First-principles data

Crystal; Symmetry; Case; Method; Remark; Result
perovskite SrZrO3 with 2 Bi for Sr and 1 Sr vacancy in 8 formula units; -; lowest arrangement found, stress-free, space group Pm, pseudocubic axes a ≤ b ≤ c; GGA-PBEsol; "not checked against measurements; includes local shifts around the defects"; "mean Zr polar displacement along the a axis 0.000 angstrom; mean Zr polar displacement along the b axis 0.024 angstrom; average polar displacement of Zr along c 0.049 angstrom"
CuAu-I ordered As2GaIn; P-4m2, no. 115; Sn-C pair (Sn(In)–C(As)), q = 0, mostly random alloy modeled by alternating In/Ga (001) layers; r²SCAN; "such values missed their lab check, which had only other elements; one k-point can split like atoms by about 0.3 eV"; "ΔE_B(Ga 2p) relative to the perfect crystal (initial state, mean of 2 atoms 2.7 Å from the defect centre) -0.04 eV; initial-state In 3d core-level binding energy shift relative to the pristine crystal for an atom 2.8 Å from the defect center 0.04 eV; initial-state Ga 2p core-level binding energy shift relative to the pristine crystal for an atom 4.3 Å from the defect center 0.00 eV; ΔE_B(Ga 2p) relative to the perfect crystal (initial state, mean of 2 atoms 5.4 Å from the defect centre) 0.14 eV; initial-state In 3d core-level binding energy shift relative to the pristine crystal for an atom 5.8 Å from the defect center -0.10 eV; ΔE_B(Ga 2p) relative to the perfect crystal (initial state, mean of 2 atoms 5.8 Å from the defect centre) -0.10 eV"
(CH3)3CNH2* → CH3C(CH2)(CH3)NH2* + H*, Ru(0001), 3.1 Me-amd nm⁻² precoverage; -; 1.59 nm² cell, Me-amd: N,N'-dimethylacetamidinate; r²SCAN+rVV10//rev-vdW-DF2; the same calculation in rev-vdW-DF2 missed its lab check on clean surfaces' barriers; "barrier height from the adsorbed reactant to the transition state 0.90 eV; transition-state energy relative to the gas-phase reactant 0.47 eV"
gaseous MoClBr; -; name: bromochloromolybdenum; G0W0@ωB97X-D3(BJ)//ωB97X-D3(BJ); not checked against measurements; "binding energy of occupied level 7 counted down from the HOMO, degenerate levels counted once 11.7 eV; binding energy of occupied level 8 counted down from the HOMO, degenerate levels counted once 11.9 eV; binding energy of occupied level 9 counted down from the HOMO, degenerate levels counted once 12.1 eV; binding energy of occupied level 10 counted down from the HOMO, degenerate levels counted once 12.5 eV; binding energy of occupied level 11 counted down from the HOMO, degenerate levels counted once 13.0 eV; binding energy of occupied level 12 counted down from the HOMO, degenerate levels counted once 13.4 eV"
Ga-Zn-O in the amorphous phase (Ga:Zn at. ratio 2:1); -; "Zn atom (with a share of the trapped electrons; neighbours O at 1.98, 2.06 and 2.22 Å; nearest metal Ga at 2.49 Å; 3.62 Å from the defect) at an O vacancy holding one H (charge -1; as H on metal; the missing O was bonded to 2 Ga and 1 Zn; nearest metals Ga at 1.7 Å, Zn at 2.0 Å, Ga at 2.5 Å, Zn at 3.0 Å and Ga at 3.1 Å)"; LAK ΔSCF on r²SCAN geometries; "not checked against measurements; a learned potential made the glass; metals trap two of the electrons; without the cell's charged background, about 0.2 eV higher per unit of positive charge"; Zn 2p core-level binding energy shift relative to the Zn average in the defect-free film 0.02 eV
amorphous In-Ga-Zn oxide (In:Ga:Zn = 1:4:1); -; "O atom (of a hydroxyl; neighbours Zn at 2.01 Å (which has 4 O), In at 2.27 Å (5 O), In at 2.62 Å (7 O); H at 0.970 Å; 0.97 Å from the defect) at interstitial H (charge +1; as a hydroxyl; nearest metals Zn at 2.4 Å, In at 2.7 Å, In at 2.8 Å, Zn at 2.9 Å and Ga at 3.2 Å)"; HSE06 on r²SCAN geometries; "such values missed their lab check; a learned potential made the glass"; "¹⁷O C_Q -6.07 MHz; electric-field-gradient (EFG) asymmetry η 0.11"
α-cristobalite SiO2(101) with 2.4 OSiMe3 and 2.4 OH per nm²; -; "C atom (in a molecule with no bond to the surface; bonded to 2 H, O and C; one of 3 alike) of intact adsorbed (3-aminopropyl)triethoxysilane, coverage 0.61 per nm²"; PBEsol ΔSCF on r²SCAN+rVV10 geometries; "not checked against measurements; one of several forms of this termination"; core-level C 1s binding-energy shift (relative to C bonded to 2 H, O and C in gaseous APTES) -0.36 eV
monoclinic HfO2(001) bearing 7.6 bridging OH per nm² (hydroxylated); -; "reaction O-TaCl4* + H2O → O-TaCl3(OH)* + HCl (co-reactant's ligand exchange; following O-H* + TaCl5 → O-TaCl4* + HCl; the grafted Ta is bonded to two O of the surface), simulation cell of area 1.06 nm²"; HSE06-D3(BJ)//r²SCAN+rVV10; "r2SCAN+rVV10 missed its lab check on barriers; a higher saddle may lie on the way; other bonds change too; the barrier may be largely the molecule's release from another site; the path ends above the lowest product, and the step's own rise may be far lower"; effective activation barrier E_eff (maximum height of any state above any preceding state, desorption included) 1.46 eV
diamond cubic elemental silicon; -; Zn-Zn pair (Zn(Si)–Zn(Si)), net magnetization 2 μB (q = 0), 1 μB (q = -1); DD-r²SCAN + one-dimensional multiphonon theory with HSE06 coupling; "the spin is unsure; from an extrapolated curve; other routes probably dominate; such values missed their lab check badly, and real capture can be far faster"; direct nonradiative multiphonon hole capture cross section at T = 300 K, initial charge state -1 6.4e-17 cm²
Ga2O3 with an amorphous structure; -; "Ga atom (with a share of the trapped electrons; neighbours O at 1.87, 1.89 and 1.89 Å; nearest metal Ga at 2.41 Å; 3.21 Å from the defect) at interstitial H (charge -1; as a hydroxyl; nearest metals Ga at 2.4 Å, Ga at 2.6 Å, Ga at 2.6 Å, Ga at 2.7 Å and Ga at 2.8 Å)"; HSE06 ΔSCF on r²SCAN geometries; "not checked against measurements; a learned potential made the glass; metals trap two of the electrons; includes a lasting rearrangement of the glass; without the cell's charged background, about 0.2 eV higher per unit of positive charge"; Ga 2p core-level binding energy shift relative to the Ga average in the defect-free film -0.77 eV
trimolybdenum silicide; Pm-3n, no. 223; Ru interstitial; r²SCAN; -; "Bader charge on Ru -1.64 e; μ(Ru) 0 μB; V_rel 22.4 Å3; nearest Ru–Si separation 2.11 angstrom; nearest Ru–Mo separation 2.44 angstrom"
bare Rh(111); -; "C atom (in C5H5; bonded to H and 2 C, and to Rh of the surface; one of 5 alike) of reacted RuCp2 (split into C5H5Ru (on Rh) and C5H5 (on Rh)), coverage 1.01 per nm²"; r²SCAN+rVV10; other products may be lower; "C–H bond length 1.08 angstrom; shortest C-C bond distance 1.43 angstrom; largest bond length d(C–C) 1.47 angstrom; C(adsorbate)-Rh(surface) bond distance 2.16 angstrom; z coordinate relative to the highest non-hydrogen atom of the slab without adsorbate 2.2 angstrom"
wet-etch step in which aqueous F⁻ breaks the Ta-O bond of the Ta2O5 cluster model TaO(OH)2-OTaO(OH)2; -; 1 M etchant, no further explicit water, pathway beginning with the metal binding the incoming group; PBE0-D3(BJ)/SMD//B3LYP-D4; "this method missed its lab check; the change with temperature is unreliable; the metal has fewer neighbors than in many solids, so may react far more easily than its film; the metal may hold too few waters; with so few waters the barrier may be far off; ωB97M-V's barriers on metals are below measured ones; forms with a further bridge, which can be much lower, were left out"; base-10 logarithm of the per-bond Eyring rate in s⁻¹ at 80 °C and an etchant concentration of 1 mol L⁻¹ 2.0
hydroxylated bixbyite In2O3(111), with 3.4 bridging OH per nm²; -; "surface O atom (bonded to 3 In, and to Mg of the adsorbate; 0.4 Å below the adsorbate-free surface's top heavy atom) beside the adsorbed product of the step O-H* + MgCp2 → O-Mg(C5H5)* + CpH, coverage 0.56 per nm²"; r²SCAN+rVV10; the product may have lower forms; "smallest bond length d(O–In) 2.14 angstrom; longest O–In bond length 2.29 angstrom; O–Mg bond length to the adsorbate 1.94 angstrom"
amorphous-phase GeS2; -; reaction S-S + CH3OH → S-OCH3 + H-S of one molecule with one S-S bond, one 2.06 Å site chosen for a low transition-state energy, attacked S having 1 S and 1 Ge nearest neighbours, leaving S having 1 S and 1 Ge, at an angle of 100° to the bond; r²SCAN+rVV10; "this method missed its lab check on reaction energies; a learned potential made the glass; other bonds change too"; energy change on reaction, starting from the free gas and the gas-free glass (negative when favoured) 1.12 eV
the gas-phase protolysis AlFI2 + HI → AlI3 + HF; -; -; transition-state theory with Eckart tunneling on ωB97M-V//ωB97X-D3(BJ); this method missed its lab check on rates; "log10(k_∞/k_coll) at 100 °C -5.9; log10(k_∞/k_coll) at 200 °C -5.3; log10(k_∞/k_coll) at 300 °C -5.1; log10(k_∞/k_coll) at 400 °C -4.9"
4H-carborundum; P63mc, no. 186; C-C pair (C(i)–C(Si)), charge-state-specific ground-state geometry; DD-r²SCAN; not checked against measurements; "V_rel (q = +2, E_F = VBM) 0.4 Å3; relaxation volume (charge state +2, electron reservoir at the CBM) 1.4 Å3; gradient of formation energy against tensile biaxial strain, (001) plane, charge +2, p-type limit (E_F at VBM) -79 meV/%; dE_f/dε for uniaxial stress ∥ [100] (ε > 0 in tension, q = +2, E_F = E_VBM, min. over orientations) -108 meV/%; upper limit over orientations of the formation energy vs. tensile strain slope, uniaxial stress along [100], charge +2, Fermi energy at the valence band edge 122 meV/%"
initially bare Mo(100), after adsorbing 7.6 H per nm²; -; reaction H(g) → H(surface), 0.79 nm² cell; RPBE//r²SCAN+rVV10; "r2SCAN+rVV10 missed its lab check; r2SCAN+rVV10's magnetism here may be an artefact"; mean ΔE_rxn from zero up to this coverage -2.81 eV
ZrSi2; Cmcm; dissolved Pd, rich limits set by the pure elements or spontaneous vacancies, ignoring other compounds; optB86b-vdW on r²SCAN geometries; not checked against measurements; "equilibrium activation energy for diffusion by the interstitial mechanism, relative to its most stable site (Zr-rich limit) 3.96 eV; equilibrium activation energy for diffusion by the interstitial mechanism, relative to its most stable site (Si-rich limit) 2.95 eV"
α-Al2O3(0001) after hydroxylation, with 5.1 OH/nm² in terminal and 5.1 OH/nm² in bridging positions; -; "surface O atom (bonded to 3 Al; 2.5 Å below the adsorbate-free surface's top heavy atom) beside intact adsorbed HfCl4, surface coverage 0.73 nm⁻²"; PBEsol ΔSCF on r²SCAN+rVV10 geometries; "its lab check passed, but had no case like this; a bond of the surface opens"; "E_B(O 1s) (adsorbate-free surface E_vac = 0, calibrated to one experimental line) 535.90 eV; oxygen 1s core-electron binding energy shift (ΔCEBE) from the same level in the substrate -0.61 eV"
amorphous Ga-Zn oxide (Ga:Zn = 1:5); -; "O atom (bonded to 1 Ga and 3 Zn; 3.41 Å from the defect) at an O vacancy (charge 0; the missing O was bonded to 2 Ga and 1 Zn; nearest metals Ga at 1.6 Å, Ga at 1.8 Å, Zn at 2.5 Å, Zn at 3.0 Å and Zn at 3.4 Å)"; HSE06 on r²SCAN geometries; "such values missed their lab check; a learned potential made the glass"; ¹⁷O C_Q 2.94 MHz
a-Al2O3/a-InGa3Zn2O8 stack; -; "O atom (bonded to 1 H at 0.96 Å, 1 Ga at 1.85 Å and 1 Zn at 2.10 Å; bonded to the added H; 1.9 Å into the amorphous InGa3Zn2O8 from the interface) at a Ga vacancy with added H (charge -2; 1.6 Å into the amorphous InGa3Zn2O8 from the interface) in a stack"; r²SCAN ΔSCF on HSE06 geometries; "atoms' shifts narrowly missed their lab check; one small model of the interface; includes a wider rearrangement of the stack; atoms move off their sites"; O 1s CLS vs. the same atom with the defect absent 0.85 eV
molybdenum hemicarbide; Pbcn, no. 60; N hopping between interstitial positions, at the energy minimum N displaces one C atom and sits on its lattice site; r²SCAN; "not checked against measurements; the lowest interstitial has a host atom off its site, which may take a high barrier to reach; in the undisturbed crystal it would dissolve less, bind to vacancies more strongly and perhaps move faster; reaching this path from the most stable site may cost more"; "classical migration barrier in the [001] direction (no zero-point correction) 1.53 eV; ZPE-corrected diffusion barrier along [001] 1.51 eV"
adsorbate-free β-Si3N4(0001); -; etch step PF3(g) → F (on 1 Si) + PF2 (on 1 N and 1 Si) (PF3 breaking its P-F bond), in-plane cell area of 1.50 nm²; rev-vdW-DF2//r²SCAN+rVV10; "not checked against measurements; a barrierless path may exist; the path starts from an adduct; the saddle covers only a later part of the step; the saddle covers only part of the step; the surface is metastable, as it has a lower form"; ΔE‡_rev 2.79 eV
O absorbed interstitially below the stepped Ir(211) surface; -; 4 O adatoms per cell (5.5 nm⁻²), the most weakly bound one moved to its preferred site between 2.15 and 4.3 Å deep while the rest remain adsorbed; rev-vdW-DF2; -; "maximum displacement d_max of any host atom in response to all O in the supercell 0.40 angstrom; lattice distortion energy of the host per cell, induced by all O atoms together 2.98 eV"
Ruddlesden-Popper phase Ba5Hf4O13; -; stress-free, space group Ccce, the ideal Ruddlesden-Popper cell's axes a ≤ b, single domain at 0 K and fixed strain; LDA; its symmetry isn't settled; "average static dielectric constant 36.5; a-axis static dielectric constant 41.0; static κ along the b axis 41.0; static permittivity parallel to the c axis 27.6"
mono-H-terminated Ge(111), one H per top-layer Ge; -; etch step (*Ge)3Ge(NH2) + HF(g) → (*Ge)2GeF(NH2) + *GeH (HF breaking the Ge-Ge back bond), cell area 1.25 nm²; transition-state theory on RPBE//r²SCAN+rVV10; "r2SCAN+rVV10 missed its lab check on barriers; a higher saddle may lie on the way; a lower path may exist"; "log10 of the reaction rate per free site (s⁻¹) from the gas at 1 Torr and 25 °C -30.7; log10 of the reaction rate per free site (s⁻¹) from the gas at 1 Torr and 250 °C -16.3; log10 of the reaction rate per free site (s⁻¹) from the gas at 1 Torr and 600 °C -8.6; log10 of the unimolecular rate constant in s⁻¹ at 25 °C, adsorbed state to transition state -25.9; log10 of the unimolecular rate constant in s⁻¹ at 250 °C, adsorbed state to transition state -9.3; log10 of the unimolecular rate constant in s⁻¹ at 600 °C, adsorbed state to transition state -0.3"
gaseous HfCp2H; -; name: bis(cyclopentadienyl)hydridohafnium; binary-encounter-Bethe (BEB) theory on G0W0 levels//ωB97X-D3(BJ); not checked against measurements; "Maxwell-averaged electron ionisation rate coefficient ⟨σv⟩ at T_e = 2 eV 2.6e-15 m³/s; Maxwell-averaged electron ionisation rate coefficient ⟨σv⟩ at T_e = 3 eV 1.3e-14 m³/s; Maxwell-averaged electron ionisation rate coefficient ⟨σv⟩ at T_e = 5 eV 6e-14 m³/s; Maxwell-averaged electron ionisation rate coefficient ⟨σv⟩ at T_e = 10 eV 2.5e-13 m³/s"
bare Pd(111); -; recoil ejection of Pd from the surface, kick along the outward normal to the Pd atom, which has 9 Pd-Pd bonds to the surface and is outermost, 0.79 nm² cell at 0 K, one trajectory after a recoil of 5.729 eV; r²SCAN molecular dynamics; -; "outward normal displacement of Pd at t = 16.53 fs 0.53 angstrom; outward normal displacement of Pd at t = 34.39 fs 1.06 angstrom; outward normal displacement of Pd at t = 50.47 fs 1.51 angstrom; outward normal displacement of Pd at t = 72.13 fs 2.04 angstrom; outward normal displacement of Pd at t = 97.93 fs 2.57 angstrom; outward normal displacement of Pd at t = 124.03 fs 3.01 angstrom"
GaAs(110) (clean surface); -; "surface Ga atom (bonded to 3 As, and to N of the adsorbate; 0.4 Å below the adsorbate-free surface's top heavy atom) beside intact adsorbed HNMe2, surface coverage 0.74 nm⁻²"; r²SCAN on r²SCAN+rVV10 geometries; -; "atoms-in-molecules (AIM) charge on Ga in the ground state 0.83 e; Bader charge of Ga with the core hole (hole charge included) 0.79 e"
bare (-111) surface of monoclinic ZrO2; -; "surface Zr atom (bonded to 6 O, and to F of the adsorbate; 1.2 Å below the adsorbate-free surface's top heavy atom) beside intact adsorbed CF4, surface coverage 0.75 nm⁻²"; r²SCAN ΔSCF on r²SCAN+rVV10 geometries; "its lab check passed, but had no case like this; less sure for a transition metal in a compound"; "zirconium 3d5/2 core-electron binding energy shift (ΔCEBE) from the same level in the substrate 0.20 eV; Zr 3d5/2 core-level shift excluding final-state screening, relative to the same line of the substrate 0.14 eV; relaxation contribution to the Zr 3d5/2 chemical shift with respect to the substrate peak 0.06 eV"
Si3N4 on polar Al0.25Ga0.75N surfaces; -; "Ga atom (bonded to 3 N at 1.88 to 1.89 Å; 2.3 Å from the defect's centre; 1.1 Å into the Al0.25Ga0.75N from the interface at the metal face (0001) of Al0.25Ga0.75N) at an N vacancy (charge +3; 1.2 Å into the amorphous Si3N4 from the interface at the metal face (0001) of Al0.25Ga0.75N) in a stack"; HSE06 ΔSCF; "atoms' shifts narrowly missed their lab check; one small model of the interface"; Ga 2p CLS vs. the same atom with the defect absent 2.06 eV